Relaxed structures from a DFT study of interstitial H in amorphous In-Hf-Zn oxide (In:Hf:Zn = 3:1:2)

They can include metastable forms and reference structures, such as a clean host or a free molecule. Learned potentials proposed many of the starting structures, and made any amorphous part.

A periodic cell (HHf10In30O85Zn20, charge +1), relaxed in r2SCAN:
146
Lattice="12.2257 0 0 0 12.2257 0 0 0 12.2257" pbc="T T T"
Hf 6.952 0.39 0.113
O 5.68 3.267 0.134
Zn 11.283 2.042 0.157
O 10.537 3.874 0.194
Zn 9.379 6.531 0.458
O 4.744 8.128 0.477
In 3.133 6.73 0.61
In 6.342 6.691 0.584
In 2.83 2.864 0.742
O 7.955 5.259 0.696
O 10.502 9.342 0.842
In 0.1 4.653 0.856
O 8.723 11.622 0.878
O 2.814 0.718 0.993
O 8.191 2.021 1.094
O 0.796 2.454 1.118
O 2.114 4.954 1.233
In 8.142 9.52 1.166
O 11.153 6.542 1.314
In 2.309 9.783 1.27
O 11.271 0.453 1.389
O 4.796 5.685 1.56
O 5.974 0.639 1.803
Zn 5.339 3.893 1.966
In 8.768 3.959 2.087
Hf 0.959 0.596 2.239
O 4.129 10.292 2.217
O 0.691 10.742 2.186
O 2.445 7.916 2.265
O 6.892 7.875 2.272
In 9.448 0.727 2.432
Zn 5.051 8.624 2.505
In 4.184 0.084 2.615
Zn 11.128 9.927 2.696
O 3.582 3.107 2.761
O 12.123 4.42 2.976
H 4.24 5.818 3.078
O 9.805 2.644 3.217
O 6.882 3.62 3.155
O 8.447 9.677 3.152
Zn 6.682 1.672 3.317
In 2.001 4.601 3.374
In 11.261 6.302 3.431
O 9.208 5.725 3.489
O 2.401 0.055 3.648
In 8.274 7.62 3.848
O 10.236 11.389 3.795
O 3.709 5.712 3.927
O 10.753 8.287 3.907
O 0.31 1.495 3.985
O 8.046 0.699 4.333
O 5.03 1.201 4.298
In 2.503 7.726 4.275
O 4.662 8.07 4.389
In 11.333 3.121 4.463
O 0.895 6.348 4.484
Zn 7.29 4.549 4.769
Hf 8.276 10.798 4.799
Zn 11.279 0.133 5.04
In 3.94 2.817 5.011
Zn 2.053 10.966 4.98
O 6.315 10.94 5.183
O 2.027 3.707 5.302
O 7.054 6.427 5.346
O 1.242 9.169 5.295
O 8.339 8.886 5.649
Zn 5.215 9.423 5.57
O 5.392 4.168 5.721
In 4.845 6.298 5.736
In 11.491 8.371 5.824
Zn 1.441 1.531 5.854
O 10.466 1.766 5.933
O 11.404 4.643 5.9
O 0.63 11.894 5.998
In 4.997 0.075 6.115
O 8.321 3.599 6.228
O 3.586 10.394 6.166
Hf 8.405 1.466 6.282
O 2.909 6.943 6.315
O 9.053 11.659 6.442
O 3.286 1.271 6.507
In 1.188 5.48 6.5
O 9.842 6.966 6.748
O 6.442 1.465 6.951
Hf 7.709 7.537 7.003
Hf 9.876 4.848 7.184
O 6.022 8.644 7.228
In 2.297 8.813 7.192
O 0.354 7.397 7.377
O 10.878 9.518 7.54
O 0.934 2.274 7.61
In 6.402 4.096 7.575
Zn 0.042 10.948 7.557
Zn 11.302 1.871 7.714
O 5.356 5.993 7.815
O 8.001 5.523 7.986
Zn 2.866 12.221 8.145
O 8.52 1.191 8.325
O 4.833 11.918 8.277
Zn 5.646 10.167 8.388
O 1.761 10.535 8.384
O 11.276 0.083 8.485
O 10.325 3.357 8.545
O 1.787 4.837 8.459
In 9.406 11.327 8.488
O 10.981 5.74 8.672
Hf 10.711 7.777 8.703
O 8.518 7.993 8.896
O 7.31 11.136 9.024
Hf 6.421 0.925 9.118
O 2.809 8.087 9.134
O 5.755 2.996 9.184
Hf 1.695 2.937 9.322
In 4.748 7.172 9.429
O 2.114 0.872 9.779
In 1.584 6.452 9.787
Zn 9.356 2.02 9.888
O 0.006 8.201 9.948
O 5.629 8.976 9.969
Zn 0.185 0.337 10.087
In 8.098 6.074 10.058
Hf 10.825 4.528 10.342
In 1.678 9.674 10.334
O 9.673 10.195 10.267
O 0.109 3.127 10.372
In 7.705 9.448 10.369
O 8.769 4.064 10.459
O 7.659 1.436 10.738
In 4.843 4.198 10.715
O 6.147 5.965 10.68
O 3.484 5.99 10.771
O 10.03 6.583 10.793
O 5.356 0.443 10.917
O 10.647 0.962 10.933
O 3.051 3.155 10.912
O 0.231 5.712 11.196
O 0.321 11 11.224
Zn 3.424 0.264 11.257
O 3.173 10.543 11.574
Zn 4.938 9.777 11.7
Zn 7.587 3.285 11.817
O 7.98 7.931 11.943
In 11.759 7.878 12.013
O 1.623 8.251 12.035
In 10.587 11.235 11.951
O 6.724 10.511 12.079

A periodic cell (HHf10In30O85Zn20, charge +1), relaxed in HSE06:
146
Lattice="12.2257 0 0 0 12.2257 0 0 0 12.2257" pbc="T T T"
Hf 6.954 0.396 0.114
Zn 11.3 2.051 0.147
O 5.691 3.296 0.133
O 10.566 3.883 0.168
O 4.739 8.096 0.387
Zn 9.384 6.518 0.462
In 3.139 6.727 0.602
In 6.342 6.703 0.581
In 2.801 2.876 0.744
O 7.953 5.266 0.736
O 10.51 9.357 0.816
In 0.091 4.678 0.864
O 8.719 11.632 0.896
O 2.8 0.736 0.988
O 8.184 2.038 1.118
O 0.791 2.47 1.137
O 2.098 4.982 1.246
In 8.12 9.535 1.178
O 11.174 6.559 1.299
In 2.315 9.802 1.253
O 11.272 0.465 1.389
O 4.801 5.709 1.57
O 5.955 0.655 1.787
Zn 5.32 3.909 1.962
In 8.714 3.978 2.147
O 4.161 10.327 2.112
Hf 0.959 0.598 2.24
O 0.702 10.751 2.152
O 6.813 7.917 2.266
O 2.647 7.972 2.292
In 9.457 0.753 2.422
Zn 4.922 8.58 2.488
In 4.173 0.09 2.596
O 3.562 3.12 2.747
Zn 11.128 9.932 2.68
O 12.115 4.449 2.982
H 4.235 5.822 3.101
O 8.509 9.611 3.145
O 9.807 2.67 3.214
O 6.849 3.617 3.184
Zn 6.671 1.652 3.314
In 1.997 4.604 3.377
In 11.258 6.34 3.412
O 9.21 5.798 3.451
O 2.4 0.032 3.634
In 8.155 7.593 3.83
O 10.223 11.41 3.776
O 3.711 5.7 3.944
O 10.895 8.325 3.908
O 0.31 1.503 3.99
O 8.053 0.699 4.326
O 5.009 1.203 4.291
In 2.504 7.707 4.294
O 4.648 8.06 4.433
In 11.337 3.13 4.454
O 0.904 6.342 4.472
Zn 7.202 4.504 4.83
Hf 8.296 10.786 4.773
Zn 11.269 0.146 5.033
In 3.926 2.808 5.018
Zn 2.076 10.97 5.008
O 6.331 10.944 5.147
O 2.032 3.71 5.293
O 1.299 9.155 5.327
O 7.025 6.407 5.363
O 8.327 8.86 5.607
Zn 5.242 9.428 5.572
O 5.352 4.16 5.773
In 4.825 6.302 5.771
In 11.541 8.376 5.824
Zn 1.436 1.511 5.862
O 10.455 1.772 5.926
O 11.402 4.624 5.911
O 0.616 11.877 5.987
In 5.012 0.069 6.105
O 3.616 10.403 6.188
Hf 8.4 1.452 6.284
O 8.294 3.587 6.251
O 2.894 6.927 6.334
O 9.036 11.636 6.437
O 3.291 1.254 6.486
In 1.181 5.469 6.495
O 9.839 6.954 6.749
O 6.448 1.427 6.95
Hf 7.733 7.538 6.998
Hf 9.867 4.837 7.186
O 6.054 8.647 7.221
In 2.332 8.803 7.207
O 0.347 7.37 7.369
O 10.897 9.499 7.521
O 0.937 2.265 7.611
In 6.378 4.132 7.615
Zn 0.046 10.944 7.562
Zn 11.301 1.875 7.708
O 5.323 6.002 7.846
O 7.989 5.527 7.987
Zn 2.884 12.196 8.146
O 8.521 1.181 8.326
O 4.846 11.914 8.27
Zn 5.671 10.162 8.389
O 1.764 10.508 8.385
O 11.266 0.078 8.472
O 10.317 3.353 8.548
O 1.778 4.828 8.451
In 9.397 11.34 8.489
O 10.963 5.73 8.669
Hf 10.729 7.76 8.678
O 8.535 7.99 8.897
O 7.314 11.139 9.036
Hf 6.423 0.914 9.118
O 5.742 2.996 9.181
O 2.809 8.068 9.15
Hf 1.702 2.927 9.317
In 4.756 7.172 9.478
O 2.119 0.869 9.765
In 1.597 6.427 9.782
Zn 9.35 2.019 9.893
O 0.014 8.184 9.948
O 5.651 8.971 9.964
Zn 0.177 0.327 10.076
In 8.114 6.074 10.052
Hf 10.839 4.525 10.345
In 1.665 9.656 10.337
O 9.653 10.229 10.265
O 0.113 3.107 10.352
In 7.716 9.445 10.377
O 8.777 4.079 10.464
O 7.652 1.446 10.744
In 4.846 4.187 10.722
O 6.17 5.954 10.682
O 3.49 5.97 10.77
O 10.032 6.579 10.801
O 5.36 0.439 10.919
O 10.647 0.958 10.938
O 3.05 3.155 10.926
O 0.247 5.698 11.181
O 0.301 10.982 11.194
Zn 3.422 0.26 11.255
O 3.159 10.536 11.547
Zn 4.941 9.789 11.702
Zn 7.604 3.301 11.834
In 10.582 11.241 11.947
O 7.989 7.946 11.97
In 11.746 7.895 11.998
O 1.602 8.255 12.085
O 6.738 10.518 12.074

A periodic cell (Hf10In30O85Zn20), relaxed in r2SCAN:
145
Lattice="12.2257 0 0 0 12.2257 0 0 0 12.2257" pbc="T T T"
Hf 6.899 0.524 0.128
Zn 11.313 2.075 0.18
O 5.855 2.906 0.156
O 10.578 3.907 0.197
Zn 9.343 6.547 0.497
In 3.102 6.703 0.533
In 6.337 6.702 0.572
O 4.71 8.1 0.578
In 2.818 2.84 0.719
O 7.945 5.232 0.684
O 4.781 5.291 0.771
O 10.512 9.415 0.838
O 8.748 11.728 0.826
In 0.102 4.717 0.874
O 2.837 0.706 1.008
O 8.244 2.063 1.148
In 8.242 9.684 1.125
O 0.805 2.465 1.171
O 2.118 4.929 1.169
O 11.144 6.586 1.302
In 2.311 9.722 1.297
O 11.287 0.458 1.389
O 6.028 0.542 1.909
Zn 5.376 3.832 1.898
Hf 0.971 0.59 2.241
In 8.738 3.994 2.158
O 2.289 7.82 2.237
O 0.718 10.736 2.214
O 4.096 10.24 2.297
In 9.465 0.775 2.441
O 6.68 7.501 2.461
In 4.196 0.05 2.649
Zn 5.076 8.596 2.607
O 3.643 3.086 2.715
Zn 11.177 9.939 2.7
O 0.014 4.552 3.029
O 8.106 9.657 3.117
O 9.886 2.703 3.212
O 6.845 3.631 3.182
In 2.131 4.548 3.293
Zn 6.663 1.672 3.37
In 11.216 6.387 3.397
O 9.213 5.743 3.465
O 2.414 0.103 3.673
O 10.158 11.353 3.756
O 0.258 1.457 3.949
In 8.193 7.595 3.867
O 10.648 8.376 3.888
O 3.552 5.779 3.987
O 8.064 0.726 4.338
O 5.009 1.222 4.335
In 2.454 7.652 4.263
In 11.422 3.16 4.46
O 4.578 8.143 4.481
O 0.575 6.644 4.745
Zn 7.216 4.53 4.822
Hf 8.232 10.768 4.803
Zn 11.225 0.121 5.005
In 3.904 2.822 5.041
Zn 2.061 10.999 4.987
O 6.297 10.995 5.219
O 1.937 3.64 5.253
O 1.292 9.213 5.307
O 7.02 6.402 5.359
In 4.77 6.283 5.645
O 8.225 8.866 5.645
Zn 5.2 9.474 5.638
O 5.341 4.159 5.784
In 11.584 8.27 5.774
Zn 1.422 1.529 5.894
O 10.479 1.772 5.92
O 11.439 4.584 5.974
O 0.594 11.92 5.97
In 4.999 0.122 6.169
O 8.333 3.613 6.221
O 3.588 10.494 6.222
Hf 8.42 1.492 6.274
O 2.867 6.944 6.392
O 9.038 11.661 6.429
O 3.28 1.316 6.546
In 1.175 5.489 6.504
O 9.819 6.96 6.729
O 6.454 1.509 6.981
Hf 7.593 7.511 7.039
Hf 9.877 4.868 7.188
In 2.328 8.871 7.187
O 6.015 8.756 7.297
O 0.366 7.407 7.506
O 10.884 9.512 7.45
Zn 0.018 10.945 7.519
In 6.365 4.151 7.634
Zn 11.317 1.878 7.698
O 0.961 2.237 7.685
O 5.517 6.181 7.715
O 8.01 5.503 8.001
Zn 2.856 0.031 8.167
O 8.552 1.218 8.312
O 4.829 11.987 8.325
O 1.776 4.841 8.443
O 1.733 10.595 8.389
O 11.273 0.081 8.48
Zn 5.619 10.236 8.479
In 9.386 11.357 8.477
O 10.39 3.377 8.557
O 10.919 5.792 8.704
Hf 10.701 7.845 8.659
O 8.492 8.001 8.905
O 7.31 11.178 9.047
Hf 6.441 0.991 9.144
O 2.826 8.188 9.127
O 5.791 3.065 9.268
Hf 1.757 2.976 9.356
In 4.747 7.2 9.393
In 1.547 6.538 9.682
O 2.149 0.901 9.827
Zn 9.405 2.05 9.862
O 12.183 8.295 9.95
In 8.143 6.069 10.043
O 5.627 8.99 10.034
Zn 0.217 0.373 10.054
In 1.685 9.721 10.341
O 9.674 10.211 10.254
O 0.184 3.184 10.42
Hf 10.877 4.559 10.351
In 7.696 9.48 10.387
O 8.829 4.074 10.452
O 6.189 6.021 10.625
O 7.731 1.43 10.729
O 3.441 6.054 10.655
O 5.365 0.477 10.915
O 10.706 1.024 10.921
O 3.136 3.184 10.93
O 10.013 6.607 10.862
In 4.936 4.249 10.98
O 0.249 5.785 11.176
O 0.349 11.062 11.232
Zn 3.445 0.252 11.273
O 3.198 10.537 11.615
Zn 7.713 3.3 11.83
Zn 4.96 9.76 11.785
In 10.609 11.302 11.918
In 11.735 7.902 11.981
O 1.608 8.283 12.009
O 7.97 8.011 12.076
O 6.716 10.587 12.092

A periodic cell (HHf10In30O85Zn20, charge -1), relaxed in r2SCAN:
146
Lattice="12.2257 0 0 0 12.2257 0 0 0 12.2257" pbc="T T T"
Hf 6.87 0.616 0.061
Zn 11.424 2.07 0.097
O 10.591 3.87 0.133
O 4.845 7.966 0.398
In 3.123 6.647 0.481
O 7.933 5.046 0.643
In 6.367 6.508 0.577
Zn 9.415 6.333 0.692
O 10.531 9.443 0.745
O 4.692 5.034 0.766
O 8.776 11.737 0.79
In 2.989 3.003 0.868
In 0.105 4.667 0.877
O 2.953 0.794 1.008
O 8.286 2.066 1.136
O 0.906 2.498 1.119
In 8.272 9.728 1.13
O 11.335 0.492 1.344
O 2.059 5.038 1.337
O 8.145 7.666 1.292
In 2.345 9.735 1.25
O 11.268 6.531 1.351
O 6.099 0.443 1.903
O 0.767 10.758 2.134
Hf 1.023 0.637 2.192
O 4.193 10.186 2.158
In 8.541 3.929 2.276
O 2.72 7.856 2.255
In 9.486 0.785 2.377
Zn 4.813 8.349 2.536
Zn 11.264 9.93 2.572
In 4.249 12.203 2.609
Zn 5.016 4.839 2.732
O 6.008 6.694 2.673
O 3.482 3.192 2.912
O 12.059 4.427 3.017
O 7.603 9.588 3.07
Zn 6.583 1.724 3.287
O 9.726 2.664 3.334
O 6.665 3.698 3.278
O 9.114 5.739 3.442
In 11.139 6.321 3.436
In 1.92 4.62 3.46
In 7.796 7.462 3.505
O 2.441 0.043 3.606
O 10.111 11.276 3.628
O 10.897 8.385 3.76
O 0.229 1.424 3.883
O 3.669 5.61 4.05
O 8.005 0.701 4.254
O 4.971 1.207 4.295
In 2.484 7.617 4.285
In 11.351 3.089 4.482
O 0.769 6.393 4.533
O 4.56 8.086 4.538
Hf 8.185 10.752 4.655
Zn 11.196 0.044 4.923
Zn 7.206 4.485 4.942
Zn 2.072 10.974 4.939
In 3.873 2.831 5.036
O 1.301 9.168 5.259
O 6.312 10.973 5.284
O 1.86 3.612 5.364
O 6.985 6.393 5.383
O 8.393 8.854 5.423
Zn 5.219 9.459 5.581
In 11.547 8.361 5.692
In 4.775 6.28 5.793
Zn 1.405 1.523 5.939
O 10.514 1.692 5.905
O 5.351 4.11 5.851
O 0.594 11.905 5.884
O 11.385 4.592 5.957
In 4.986 0.119 6.12
Hf 8.415 1.447 6.18
O 8.388 3.582 6.244
O 3.581 10.44 6.177
O 9.062 11.617 6.293
O 2.812 6.922 6.371
O 3.272 1.296 6.532
In 1.131 5.462 6.518
O 9.905 6.945 6.607
Hf 7.82 7.602 6.84
O 6.496 1.412 6.926
Hf 9.847 4.858 7.201
O 6.099 8.616 7.173
In 2.337 8.861 7.17
O 0.31 7.411 7.367
O 10.921 9.577 7.362
Zn 0.093 10.982 7.481
Zn 11.328 1.862 7.683
In 6.309 4.188 7.731
O 0.985 2.18 7.758
O 7.945 5.593 7.948
O 5.133 5.937 7.877
Zn 2.906 0.035 8.198
O 8.624 1.165 8.207
Zn 5.605 10.134 8.31
In 9.426 11.315 8.345
O 4.848 11.912 8.252
O 11.304 0.061 8.441
O 1.768 10.59 8.375
O 10.442 3.382 8.53
O 1.683 4.831 8.463
Hf 10.762 7.898 8.559
O 10.796 5.852 8.745
O 8.652 8.065 8.722
O 7.329 11.076 8.848
Hf 6.499 0.876 9.067
O 2.776 8.157 9.116
O 5.824 2.911 9.227
Hf 1.781 2.978 9.412
In 4.715 7.133 9.511
In 1.531 6.516 9.709
O 2.197 0.899 9.842
Zn 9.434 2.013 9.782
O 12.197 8.257 9.92
O 5.543 8.998 9.902
Zn 0.263 0.359 10.005
In 8.151 6.182 10.012
O 9.687 10.226 10.168
O 8.814 4.101 10.341
In 7.683 9.501 10.252
In 1.696 9.692 10.341
O 0.194 3.18 10.438
Hf 10.863 4.558 10.359
O 7.85 1.217 10.613
O 6.176 5.841 10.638
O 3.354 6.035 10.691
O 5.394 0.359 10.826
O 10.761 1.028 10.86
O 3.156 3.175 11.001
In 5.067 4.011 11.007
O 9.964 6.578 11.036
H 7.675 7.852 11.133
O 0.228 5.769 11.175
O 0.363 11.053 11.181
Zn 3.478 0.277 11.309
O 3.225 10.516 11.592
Zn 5.006 9.728 11.737
Zn 7.85 3.301 11.805
In 10.601 11.318 11.832
In 11.669 7.845 11.959
O 6.795 10.489 12.001
O 1.564 8.27 12.074
O 6.046 2.619 12.185

A periodic cell (HHf10In30O85Zn20, charge -1), relaxed in HSE06:
146
Lattice="12.2257 0 0 0 12.2257 0 0 0 12.2257" pbc="T T T"
Hf 6.87 0.629 0.061
Zn 11.44 2.068 0.097
O 10.614 3.864 0.13
O 4.838 7.951 0.39
In 3.12 6.645 0.49
In 6.367 6.51 0.58
O 7.929 5.042 0.687
Zn 9.404 6.337 0.706
O 10.527 9.445 0.731
O 4.698 5.05 0.769
O 8.783 11.743 0.789
In 2.96 3.001 0.876
In 0.1 4.678 0.888
O 2.941 0.801 1.014
O 0.903 2.5 1.137
In 8.274 9.737 1.116
O 8.264 2.067 1.176
In 2.334 9.729 1.239
O 2.053 5.039 1.339
O 11.272 6.538 1.342
O 8.126 7.68 1.268
O 11.338 0.5 1.359
O 6.072 0.438 1.888
O 4.179 10.188 2.128
O 0.773 10.765 2.112
Hf 1.026 0.638 2.205
In 8.516 3.937 2.325
O 2.711 7.858 2.253
In 9.491 0.79 2.372
Zn 4.796 8.35 2.531
Zn 11.263 9.941 2.559
In 4.238 12.194 2.601
Zn 5.017 4.846 2.73
O 6.016 6.714 2.671
O 3.474 3.201 2.91
O 12.073 4.445 3.029
O 7.635 9.598 3.052
Zn 6.579 1.704 3.278
O 9.752 2.675 3.308
O 6.655 3.695 3.312
O 9.131 5.78 3.409
In 11.153 6.34 3.417
In 1.928 4.621 3.464
In 7.795 7.472 3.495
O 2.443 0.02 3.6
O 10.116 11.291 3.629
O 10.949 8.393 3.766
O 0.26 1.449 3.908
O 3.67 5.62 4.044
O 8.019 0.706 4.252
O 4.962 1.208 4.29
In 2.486 7.609 4.283
In 11.345 3.097 4.478
O 0.765 6.402 4.54
O 4.546 8.095 4.539
Hf 8.191 10.751 4.65
Zn 11.207 0.055 4.923
In 3.878 2.827 5.036
Zn 7.162 4.463 4.997
Zn 2.096 10.979 4.972
O 6.31 10.984 5.248
O 1.339 9.158 5.277
O 1.896 3.637 5.367
O 6.959 6.382 5.389
O 8.371 8.821 5.377
Zn 5.236 9.459 5.578
In 11.604 8.346 5.68
In 4.764 6.292 5.788
Zn 1.408 1.521 5.932
O 10.518 1.684 5.899
O 5.319 4.115 5.898
O 0.598 11.894 5.887
O 11.402 4.562 5.979
In 5.007 0.126 6.117
Hf 8.421 1.442 6.185
O 8.423 3.568 6.212
O 3.603 10.431 6.204
O 9.043 11.602 6.303
O 2.81 6.92 6.366
O 3.278 1.28 6.506
In 1.14 5.451 6.518
O 9.893 6.918 6.6
Hf 7.823 7.59 6.826
O 6.505 1.403 6.926
Hf 9.842 4.838 7.197
O 6.132 8.641 7.162
In 2.372 8.857 7.173
O 0.301 7.368 7.349
O 10.939 9.549 7.326
Zn 0.087 10.97 7.482
Zn 11.338 1.867 7.679
O 0.997 2.183 7.757
In 6.241 4.246 7.786
O 7.927 5.569 7.95
O 5.12 5.999 7.883
Zn 2.911 0.025 8.191
O 8.622 1.164 8.211
O 4.855 11.925 8.245
Zn 5.615 10.141 8.312
O 11.296 0.056 8.43
O 1.767 10.573 8.374
In 9.414 11.334 8.353
O 10.437 3.373 8.539
O 1.691 4.834 8.468
Hf 10.768 7.871 8.514
O 8.663 8.053 8.708
O 10.767 5.838 8.751
O 7.323 11.086 8.859
Hf 6.497 0.883 9.068
O 2.759 8.147 9.116
O 5.795 2.921 9.228
Hf 1.788 2.978 9.413
In 4.707 7.14 9.549
In 1.53 6.507 9.715
O 2.2 0.903 9.835
Zn 9.432 2.012 9.788
O 12.181 8.235 9.905
O 5.538 8.996 9.899
Zn 0.259 0.35 9.994
In 8.161 6.177 10.004
In 7.68 9.501 10.242
O 9.658 10.26 10.166
In 1.679 9.678 10.336
O 0.201 3.176 10.428
O 8.821 4.107 10.357
Hf 10.866 4.557 10.366
O 7.843 1.228 10.613
O 6.182 5.825 10.639
O 3.341 6.056 10.707
O 5.395 0.366 10.832
O 10.766 1.023 10.867
O 3.159 3.187 11.02
In 5.073 4.002 11.037
O 9.955 6.562 11.053
H 7.669 7.845 11.1
O 0.229 5.764 11.172
O 0.34 11.034 11.153
Zn 3.473 0.265 11.309
O 3.209 10.504 11.582
Zn 5.004 9.724 11.741
Zn 7.874 3.313 11.838
In 10.595 11.319 11.823
In 11.656 7.837 11.939
O 6.806 10.476 11.992
O 1.541 8.274 12.074
O 6.064 2.625 12.184

A periodic cell (HHf10In30O85Zn20, charge +1), relaxed in r2SCAN:
146
Lattice="12.2257 0 0 0 12.2257 0 0 0 12.2257" pbc="T T T"
Hf 6.912 0.543 0.079
Zn 11.325 2.065 0.136
O 5.898 2.875 0.084
O 10.599 3.902 0.149
Zn 9.378 6.536 0.478
In 3.144 6.7 0.468
In 6.361 6.652 0.464
O 4.811 8.068 0.523
O 7.971 5.223 0.634
In 2.805 2.835 0.654
O 4.805 5.253 0.721
In 0.12 4.707 0.84
O 10.532 9.412 0.803
O 8.777 11.754 0.798
O 2.824 0.693 0.942
O 8.284 2.075 1.086
O 0.808 2.472 1.14
O 2.133 4.962 1.144
In 8.306 9.738 1.094
In 2.311 9.793 1.204
O 11.186 6.58 1.274
O 11.307 0.452 1.357
Zn 5.384 3.75 1.821
O 6.05 0.591 1.865
O 4.183 10.318 2.046
In 8.739 3.973 2.112
Hf 0.984 0.581 2.2
O 2.641 7.931 2.232
O 0.721 10.718 2.188
In 9.482 0.785 2.403
Zn 4.787 8.54 2.537
In 4.212 0.087 2.582
O 3.648 3.042 2.641
O 6.495 7.136 2.607
Zn 11.2 9.902 2.66
O 0.042 4.522 2.995
O 6.844 3.632 3.14
H 5.987 6.443 3.053
O 7.964 9.471 3.058
O 9.888 2.701 3.19
In 2.171 4.521 3.25
Zn 6.672 1.669 3.36
O 9.222 5.731 3.397
In 11.231 6.341 3.365
O 2.434 0.055 3.615
O 10.118 11.287 3.68
O 0.276 1.422 3.922
O 3.615 5.756 3.938
In 8.259 7.544 3.895
O 10.636 8.337 3.857
O 8.077 0.691 4.275
O 5.011 1.219 4.305
In 2.459 7.613 4.253
In 11.446 3.128 4.423
O 4.596 8.121 4.459
O 0.6 6.618 4.684
Hf 8.216 10.721 4.728
Zn 7.211 4.467 4.815
Zn 11.2 0.065 4.941
Zn 2.063 10.962 4.933
In 3.901 2.796 5.04
O 6.295 10.977 5.147
O 1.954 3.639 5.209
O 7.03 6.362 5.326
O 1.292 9.176 5.265
O 8.22 8.847 5.623
Zn 5.225 9.45 5.613
In 4.762 6.253 5.662
In 11.579 8.244 5.744
Zn 1.412 1.458 5.846
O 5.345 4.131 5.77
O 10.484 1.721 5.864
O 11.437 4.574 5.916
O 0.57 11.858 5.9
In 5.001 0.088 6.124
Hf 8.427 1.442 6.225
O 8.339 3.571 6.191
O 3.592 10.461 6.168
O 2.861 6.911 6.361
O 9.016 11.598 6.358
O 3.27 1.272 6.504
In 1.168 5.454 6.463
O 9.814 6.936 6.684
O 6.465 1.468 6.936
Hf 7.594 7.479 7.021
Hf 9.883 4.832 7.149
In 2.34 8.855 7.144
O 6.012 8.725 7.278
O 10.874 9.489 7.425
O 0.356 7.375 7.46
Zn 0.026 10.912 7.474
Zn 11.318 1.829 7.646
O 0.96 2.207 7.619
In 6.387 4.117 7.607
O 5.542 6.16 7.691
O 8.021 5.476 7.955
Zn 2.874 12.218 8.128
O 8.58 1.166 8.252
O 1.739 10.568 8.34
O 4.843 11.952 8.279
O 11.277 0.039 8.441
O 1.785 4.81 8.393
In 9.4 11.29 8.412
O 10.412 3.343 8.505
Zn 5.63 10.206 8.468
Hf 10.714 7.821 8.636
O 10.903 5.769 8.671
O 8.494 7.973 8.882
O 7.331 11.143 9.005
Hf 6.465 0.95 9.093
O 2.839 8.159 9.08
O 5.804 3.027 9.226
Hf 1.765 2.937 9.292
In 4.775 7.2 9.36
In 1.575 6.498 9.634
O 2.161 0.875 9.773
Zn 9.438 2.003 9.799
O 12.219 8.267 9.908
Zn 0.238 0.333 10.008
In 8.184 6.034 9.993
O 5.652 8.974 10.033
O 9.693 10.171 10.228
Hf 10.911 4.527 10.309
In 1.701 9.684 10.287
O 0.202 3.148 10.37
O 8.863 4.055 10.395
In 7.711 9.463 10.372
O 3.472 6.043 10.612
O 6.222 5.986 10.562
O 7.761 1.409 10.669
O 10.031 6.623 10.835
O 5.383 0.46 10.867
O 10.737 1 10.881
O 3.142 3.173 10.873
In 4.956 4.21 10.918
O 0.27 5.76 11.126
Zn 3.461 0.234 11.214
O 0.38 11.028 11.205
O 3.219 10.513 11.521
Zn 7.755 3.287 11.766
Zn 4.996 9.792 11.811
In 11.743 7.884 11.93
In 10.638 11.294 11.875
O 1.618 8.263 12.027
O 6.766 10.599 12.049
O 7.981 7.994 12.172
